Within PBEsol+DMFT, MoBr3 in Pmmn is found to have a largest lasting moment of a d shell in the paramagnet of 2.089 μB and a largest instantaneous moment of a d shell of 2.478 μB. A (110) slab of CaLa (~10 Å thick ({100} of the parent cubic lattice), outermost Ca replaced by Li) was studied in optB88-vdW, where its work function equals 2.27 eV. Cu_Ag in CaAg2O4 in No. 88 (1 out of 8) was studied in AM05 (remark: doubtful: it includes the strain energy of another functional's geometry), where its substitution energy equals -0.96 eV. B2 VRu in No. 221 was studied in PBEsol+DMFT, where its largest lasting moment of a d shell in the paramagnet equals 0.427 μB, its largest instantaneous moment of a d shell equals 1.878 μB and its mass enhancement of the quasiparticles equals 1.364. Within PBEsol+D3(BJ), neutral V_H (site 1 of 2) in hilgardite-1A (Ca2H2B5O10Cl) (calculated in a cell of 40 atoms) is found to have a net spin moment of the cell of 1 μB and a largest spin moment on one atom of 0.510 μB. a SrFe2ZrO6(110) slab in No. 31 (film 8.8 angstroms in thickness) was studied in PBEsol (remark: not the ground state), where its work function equals 3.71 eV. Within PET-OMAD-S (machine-learned potential), IrZnGa in No. 189 is found to have a volume of 14.4 Å³/atom. Within r²SCAN, Ta2Rh3 in No. 43 is found to have a density of states within about 0.2 eV of the Fermi level of 0.641 states/eV per atom.